crystal & symmetry & case & functional & remark & result \\
\hline
IrAl & Pm$\bar{3}$m, no. 221 & free-standing (110) slab, 1.48 nm thick,, 7 ML, T = 300 K, I ∥ [001] & PBEsol on rescaled r2SCAN geometries & not checked against measurements & ballistic conductance per width 11.5 G₀/nm; ballistic conductance per cross-sectional area 0.600 ×10¹⁵ S/m²; ratio to the bulk's ballistic conductance per area 1.75; ratio to the bulk's conductivity (at the same constant relaxation time) 1.54 \\
Rh & Fm$\bar{3}$m, no. 225 & free-standing (110) slab, 0.67 nm thick,, 5 ML, T = 300 K, I ∥ [001] & r²SCAN & not checked against measurements; magnetic here, unlike the bulk, perhaps spuriously; functionals differ widely on its moments & ballistic conductance per width 13.5 G₀/nm; ballistic conductance per cross-sectional area 1.56 ×10¹⁵ S/m²; ratio to the bulk's ballistic conductance per area 0.654; ratio to the bulk's conductivity (at the same constant relaxation time) 0.505; share of the ballistic conductance in the majority spin channel 55 % \\
PtSi & Pnma & free-standing 0.56 nm thick (100) film, 8 atomic layers, both faces Si-terminated and cut 0.96 Å above the next Pt layer, 300 K, current along [010] & r²SCAN & not checked against measurements & ballistic conductance per width (Fermi level shifted by -0.2 eV) 5.81 G₀/nm; ballistic conductance per width (Fermi level shifted by -0.1 eV) 6.14 G₀/nm; ballistic conductance per width (Fermi level shifted by +0.1 eV) 4.61 G₀/nm; ballistic conductance per width (Fermi level shifted by +0.2 eV) 4.44 G₀/nm \\
Al$_3$Sc & Pm$\bar{3}$m, no. 221 & free-standing (111) slab, 1.42 nm thick,, 6 ML, T = 300 K, I ∥ [10$\bar{1}$] & RPBE on rescaled r2SCAN geometries & not checked against measurements & ballistic conductance per width (Fermi level shifted by -0.2 eV) 8.40 G₀/nm; ballistic conductance per width (Fermi level shifted by -0.1 eV) 7.64 G₀/nm; ballistic conductance per width (Fermi level shifted by +0.1 eV) 6.95 G₀/nm; ballistic conductance per width (Fermi level shifted by +0.2 eV) 6.61 G₀/nm \\
NiSi$_2$ & Fm$\bar{3}$m, no. 225 & free-standing (111) slab, 0.62 nm thick,, 6-atomic-layer slab, both surfaces Si-terminated, unrelaxed spacing of 0.78 Å to the subsurface Ni layer, ordered N adlayer (8 atoms/nm²) on the top surface, T = 300 K, transport along [10$\bar{1}$] & r²SCAN & not checked against measurements; the adsorbed layer is unstable against desorbing as molecules & ballistic conductance per width 3.39 G₀/nm; ballistic conductance per cross-sectional area 0.422 ×10¹⁵ S/m²; ratio to the bulk's ballistic conductance per area 0.766; ratio to the bulk's conductivity (at the same constant relaxation time) 0.481 \\
CuAl2 & I4/mcm & free-standing 2.9 nm thick (100) film, 29 atomic layers, both faces Al-terminated and cut 1.09 Å above the next Al layer, 300 K, current along [010] & r²SCAN & not checked against measurements & ballistic conductance per width 27.6 G₀/nm; ballistic conductance per cross-sectional area 0.737 ×10¹⁵ S/m²; ratio to the bulk's ballistic conductance per area 0.794; ratio to the bulk's conductivity (at the same constant relaxation time) 0.654 \\
TiN & Fm$\bar{3}$m, no. 225 & free-standing (110) slab, 2.99 nm thick,, 20 ML, T = 300 K, I ∥ [001] & r²SCAN & not checked against measurements & ballistic conductance per width 39.0 G₀/nm; ballistic conductance per cross-sectional area 1.01 ×10¹⁵ S/m²; ratio to the bulk's ballistic conductance per area 0.896; ratio to the bulk's conductivity (at the same constant relaxation time) 0.800 \\
RuAl & Pm$\bar{3}$m, no. 221 & free-standing (110) slab, 2.95 nm thick,, 14 atomic layers thick, top surface covered by an ordered oxygen overlayer at 7.9 atoms nm⁻², T = 300 K, current ∥ [001] & r²SCAN & not checked against measurements; magnetic here, unlike the bulk, perhaps spuriously; functionals differ widely on its moments & ballistic conductance per width (Fermi level shifted by -0.2 eV) 46.5 G₀/nm; ballistic conductance per width (Fermi level shifted by -0.1 eV) 45.5 G₀/nm; ballistic conductance per width (Fermi level shifted by +0.1 eV) 40.4 G₀/nm; ballistic conductance per width (Fermi level shifted by +0.2 eV) 36.3 G₀/nm \\